G₀W₀@r²SCAN predicts that Li2CaO2 [P-3m1] has a calculated excess of the least direct gap over the band gap by G0W0, before the exciton of 0.00 eV.
G₀W₀@r²SCAN gives Mg2ScAlO5 [P63/mmc] a calculated excess of the least direct gap over the band gap by G0W0, before the exciton of 0.00 eV.
G₀W₀@r²SCAN predicts that Cs$_{2}$NiF$_{6}$ (cesium hexafluoronickelate(IV)) [Fm$\bar{3}$m] has a calculated excess of the least direct gap over the band gap by G0W0, before the exciton of 0.11 eV.
G₀W₀@r²SCAN gives CdCl$_{2}$ (cadmium chloride) [P$\bar{3}$m1] a calculated excess of the least direct gap over the band gap by G0W0, before the exciton of 0.14 eV.
G₀W₀@r²SCAN gives KCl$_{3}$ (potassium trichloride) [Pnma] a calculated excess of the least direct gap over the band gap by G0W0, before the exciton of 0.09 eV.
G₀W₀@r²SCAN gives danburite (CaSi$_{2}$B$_{2}$O$_{8}$) a calculated excess of the least direct gap over the band gap by G0W0, before the exciton of 0.00 eV.